Compound, Space group, Functional, Mean atomic volume [Å³ per atom]
BaAg₂SiS₂Te₂, C2, PBEsol, 26.0
HfAs₂, P4/nmm, HSE06, 18.7